* non-crystalline In–Ga–Zn oxide with [In]:[Ga]:[Zn] = 3:1:1, O atom (bonded to 3 In; 3.95 Å from the defect) at interstitial H (charge +1; as a hydroxyl; nearest metals In at 2.4 Å, In at 2.5 Å, In at 2.6 Å, Ga at 3.1 Å and In at 3.1 Å): LAK on r²SCAN geometries (remark: such values missed their lab check; a learned potential made the glass) ¹⁷O NMR quadrupolar coupling parameter C_Q 3.87 MHz